DFT results

SnZn4Cu5 (P4/mmm); GGA-PBEsol (remark: without LO-TO splitting); top optical phonon 204 cm-1
C28H12F4N4O2S2 (P-1); PET-MAD-S 1.6+D3(BJ) (machine-learned potential) (remark: without LO-TO splitting); top optical phonon 3193 cm-1